Computed values

- MgIn2S2Te2 (C2): HSE06 formation energy -0.8 eV per atom
- Ca2ZnCdAs2 (P2/m, #10): r2SCAN formation energy -0.9 eV per atom